Formula  System  Method  Remark  E_VBM − E_VBM(wurtzite), aligned at the anions [eV]  CBM relative to wurtzite CBM (aligned at the anions) [eV]
rocksalt (RS) AlN supercell with 18.8 substitutional Ca atoms per 100 cation sites and 6.25 compensating vacancies per 100 N sites  zero external stress, random alloy modelled by one Al39Ca9N45 SQS  HSE06 on r2SCAN+rVV10 geometries  not checked against measurements  0.33  1.47
cubic zinc-blende Al0.67Sc0.33N with 2.08% of the cations substituted by Mg and 2.08% by Hf  zero external stress, random alloy modelled by one Al30Sc16HfMgN48 SQS  HSE06 on r2SCAN+rVV10 geometries  not checked against measurements  0.01  -0.85
zinc blende AlN doped with 16.7% Y on the cation sites  zero external stress, random alloy modelled by one Al40Y8N48 SQS  HSE06 on r2SCAN+rVV10 geometries  not checked against measurements  -0.38  -0.36
rock salt GaN with Er on 8.33% of the cation sites  stress-free, one quasi-random Ga44Er4N48 cell  HSE06 on r2SCAN+rVV10 geometries  not checked against measurements; 4f levels left out  0.37  -1.01
rock salt AlN with Ca on 8.33% of the cation sites and Hf on 8.33% of the cation sites  stress-free, one quasi-random Al40Ca4Hf4N48 cell  HSE06 on r2SCAN+rVV10 geometries  not checked against measurements  0.26  -0.04
zinc blende Ga0.75Sc0.25N doped with 8.33% B on the cation sites  zero external stress, random alloy modelled by one Ga32Sc12B4N48 SQS  HSE06 on r2SCAN+rVV10 geometries  not checked against measurements  -0.12  -0.20
zinc blende Ga0.75Sc0.25N doped with 2.08% Gd on the cation sites  zero external stress, random alloy modelled by one Ga35Sc12GdN48 SQS  HSE06 on r2SCAN+rVV10 geometries  not checked against measurements; 4f levels left out  -0.11  -0.21
rocksalt (RS) Al0.67Sc0.33N supercell with substitutional doping of 4.17 Ca per 100 cations and 4.17 O per 100 anions  zero external stress, random alloy modelled by one Al30Sc16Ca2N46O2 SQS  HSE06 on r2SCAN+rVV10 geometries  not checked against measurements  0.70  -0.78
zinc blende AlN doped with 25% Yb on the cation sites  zero external stress, random alloy modelled by one Al36Yb12N48 SQS  HSE06 on r2SCAN+rVV10 geometries  not checked against measurements; 4f levels left out  -0.11  -0.49
Ga-doped layered hexagonal Al0.75Sc0.25N (8.33% of cation sites, layers held flat)  zero external stress, random alloy modelled by one Al32Sc12Ga4N48 SQS  HSE06 on r2SCAN+rVV10 geometries  not checked against measurements  1.28  -0.40
zb-Al0.67Sc0.33N with 4.17% of the cation sites and 4.17% of the N sites left vacant for charge compensation  zero external stress, random alloy modelled by one Al30Sc16N46 SQS  HSE06 on r2SCAN+rVV10 geometries  not checked against measurements  0.15  -0.27
B3-type Al0.75Sc0.25N:Ge with cation-site occupancies of 18.8% Ge and 6.25% compensating vacancies  zero external stress, random alloy modelled by one Al24Sc12Ge9N48 SQS  HSE06 on r2SCAN+rVV10 geometries  not checked against measurements  0.31  -0.29
layered hexagonal (held flat) Al0.67Sc0.33N with Lu on 4.17% of the cation sites  stress-free, one quasi-random Al30Sc16Lu2N48 cell  HSE06 on r2SCAN+rVV10 geometries  not checked against measurements  1.32  -0.70
B-doped layered hexagonal Al0.67Sc0.33N (8.33% of cation sites, layers held flat)  zero external stress, random alloy modelled by one Al28Sc16B4N48 SQS  HSE06 on r2SCAN+rVV10 geometries  not checked against measurements  0.73  -0.19
rock salt AlN with Ca on 16.7% of the cation sites and Ti on 16.7% of the cation sites  stress-free, one quasi-random Al32Ca8Ti8N48 cell  HSE06 on r2SCAN+rVV10 geometries  not checked against measurements  0.13  -0.20
zinc blende AlN with Sr on 4.17% of the cation sites and Sn on 4.17% of the cation sites  stress-free, one quasi-random Al44Sr2Sn2N48 cell  HSE06 on r2SCAN+rVV10 geometries  not checked against measurements  0.67  -0.50
layered hexagonal Al0.75Sc0.25N co-doped with 2.08 cat% Ca and 2.08 cat% Zr, held flat  zero external stress, random alloy modelled by one Al34Sc12ZrCaN48 SQS  HSE06 on r2SCAN+rVV10 geometries  not checked against measurements  1.15  -0.48
rock salt-type Ga0.75Sc0.25N:Lu (8.33% of cations)  zero external stress, random alloy modelled by one Ga32Sc12Lu4N48 SQS  HSE06 on r2SCAN+rVV10 geometries  not checked against measurements  0.59  -0.53
Gd-doped layered hexagonal GaN (33.3% of cation sites, layers held flat)  zero external stress, random alloy modelled by one Ga32Gd16N48 SQS  HSE06 on r2SCAN+rVV10 geometries  not checked against measurements; 4f levels left out  0.61  -0.09
layered hexagonal (held flat) AlN with Mg on 4.17% of the cation sites and Hf on 4.17% of the cation sites  stress-free, one quasi-random Al44Mg2Hf2N48 cell  HSE06 on r2SCAN+rVV10 geometries  not checked against measurements  1.05  0.19
layered hexagonal (held flat) Al0.83Sc0.17N with compensating vacancies on 4.17% of the cation sites and compensating vacancies on 4.17% of the N sites  zero external stress, random alloy modelled by one Al38Sc8N46 SQS  HSE06 on r2SCAN+rVV10 geometries  not checked against measurements  -0.11  0.22
Ca/Ti co-doped rocksalt AlN with 8.33% Ca and 8.33% Ti on the cation sites  zero external stress, random alloy modelled by one Al40Ca4Ti4N48 SQS  HSE06 on r2SCAN+rVV10 geometries  not checked against measurements  0.30  -0.20
B-doped layered hexagonal AlN (25% of cation sites, layers held flat)  zero external stress, random alloy modelled by one Al36B12N48 SQS  HSE06 on r2SCAN+rVV10 geometries  not checked against measurements  0.50  -0.26
Ca/Zr co-doped rocksalt Al0.75Sc0.25N with 4.17% Ca and 4.17% Zr on the cation sites  zero external stress, random alloy modelled by one Al32Sc12Zr2Ca2N48 SQS  HSE06 on r2SCAN+rVV10 geometries  not checked against measurements  1.02  -0.70
layered hexagonal (held flat) AlN with Zn on 4.17% of the cation sites and Ta on 2.08% of the cation sites  stress-free, one quasi-random Al45Zn2TaN48 cell  HSE06 on r2SCAN+rVV10 geometries  not checked against measurements  0.84  -0.01
zinc blende GaN with Sc on 25% of the cation sites  stress-free, one quasi-random Ga36Sc12N48 cell  HSE06 on r2SCAN+rVV10 geometries  not checked against measurements  -0.07  0.03
zinc blende AlN doped with 25% Sc on the cation sites  zero external stress, random alloy modelled by one Al36Sc12N48 SQS  HSE06 on r2SCAN+rVV10 geometries  not checked against measurements  -0.18  -0.84
layered hexagonal AlN co-doped with 33.3 cat% Zn and 16.7 cat% Ta, held flat  zero external stress, random alloy modelled by one Al24Zn16Ta8N48 SQS  HSE06 on r2SCAN+rVV10 geometries  not checked against measurements  -0.33  -0.30
rock salt-type ZnO:Mg (16.7% of cations)  zero external stress, random alloy modelled by one Zn40Mg8O48 SQS  HSE06 on r2SCAN+rVV10 geometries  not checked against measurements  0.20  0.41
layered hexagonal (held flat) AlN with Ca on 4.17% of the cation sites and Ta on 2.08% of the cation sites  stress-free, one quasi-random Al45Ca2TaN48 cell  HSE06 on r2SCAN+rVV10 geometries  not checked against measurements  0.71  0.01
layered hexagonal AlN co-doped with 16.7 cat% Zn and 16.7 cat% Zr, held flat  zero external stress, random alloy modelled by one Al32Zn8Zr8N48 SQS  HSE06 on r2SCAN+rVV10 geometries  not checked against measurements  0.78  -0.56
Sc-doped layered hexagonal GaN (4.17% of cation sites, layers held flat)  zero external stress, random alloy modelled by one Ga46Sc2N48 SQS  HSE06 on r2SCAN+rVV10 geometries  not checked against measurements  0.59  -0.01